DFT results

HSE06 on r²SCAN geometries gives an O atom (bonded to 1 In, 1 Ga and 1 Zn at 1.88 to 2.06 Å) in low-density a-InGaZnO4 (ρ = 5.24 g/cm³) (quenched sample no. 3, free of defects) (remark: such values missed their lab check; a learned potential made the glass) a ¹⁷O quadrupole coupling constant (C_Q) of -4.74 MHz.